Simulation summary

Crystal; Symmetry; System; Functional; Remark; Surface energy σ [J m⁻²]
Ga₅Bi₂; No. 166; (0001) facet; r2SCAN+D4; -; 0.24
MgBe₇O₈; No. 156; (101̄0) facet; r²SCAN; -; 1.22
ordered Hf₀.₅Zr₀.₅Au₂; No. 123; (110) facet; r²SCAN; -; 1.20
ZnPbP8; Cmcm; (010) surface; r²SCAN; -; 0.07
HfTe; No. 187; (213̄0) facet; r²SCAN; -; 0.79
Ni₂V₈O₁₅; No. 15; (101) facet; r²SCAN; -; 1.34
Hf₃V₄N₈; No. 194; (101̄1) facet; r²SCAN; -; 2.23
(C2H6)(CH4)(HCl)2(PBrF2); P-1; (201) surface; r2SCAN+rVV10; perhaps lowered by a distortion; 0.08
La₃Sc₂Ga₃O₁₂ garnet; -; (110) facet; r²SCAN; perhaps lowered by a distortion; 2.06
half-Heusler HfCoBi; No. 216; (331) facet, spin-unpolarized; r2SCAN+rVV10; may be polar; 2.03
RbSbTeSe; No. 1; (11̄0) facet; r2SCAN+rVV10; may be polar; 0.27
Tm₂BiO₂; No. 139; (101) facet; r²SCAN; -; 0.93
Cs₂WOF₆; No. 8; (110) facet; r²SCAN; perhaps lowered by a distortion; 0.10
two-layer pseudowollastonite (CaSiO₃); -; (111̄) facet; r²SCAN; -; 0.93
Ag3Cu8AuO6; C2/m; (20-3) surface; r2SCAN+U; -; 0.54
ReB₃; No. 187; (101̄0) facet; GGA-PBEsol; -; 3.29
K₄ZnSeS₂; No. 14; (112̄) facet; r²SCAN; perhaps lowered by a distortion; 0.21
Cu3GaS4; P-43m; (110) surface; r²SCAN; -; 0.58
TlHg₃Cd₃GeSb₃Se₁₂; No. 146; (022̄1) facet; r2SCAN+rVV10; -; 0.45
Sr₄Ga₁₀Ge₁₃; No. 217; (110) facet; r²SCAN; -; 0.79
CuReO₄; No. 82; (301) facet; r2SCAN+U; -; 0.16
Sr₂TiTaO₆; No. 225; (111) facet; r²SCAN; -; 1.58
(NO)(BF₄); No. 19; (101) facet; r2SCAN+rVV10; -; 0.25
TlNbSe₃; No. 19; (001) facet; r2SCAN+rVV10; -; 0.28
La₃Ni₃Si₇; No. 38; (106) facet, spin-unpolarized; r²SCAN; -; 1.38
V₃N; No. 20; (110) facet; r²SCAN; -; 2.83
Zn₄Be₃Si₃O₁₃; No. 218; (110) facet; r²SCAN; -; 1.04
La₃Ag; No. 167; (011̄2) facet; r2SCAN+rVV10; -; 0.90
Si₅C₂N₄; No. 185; (0001) facet; r²SCAN; may be polar; 3.44
MgRuN₂; No. 33; (120) facet; r²SCAN; -; 1.03
Hf₂B₂C; No. 166; (011̄5) facet; r²SCAN; -; 2.41
Sc₃AlTa₄O₁₆; No. 2; (110) facet; r²SCAN; -; 1.22